Simulation summary

crystal  space group  system  functional  average volume per atom [Å3/atom]
GaB5N3Sb3  C2  at 3 GPa  PET-OMAD-S+D3(BJ) (machine-learned potential)  15.9
Sr₂SnTiO₆  Pmm2  -  MACE-MPA-0 (machine-learned potential)  13.1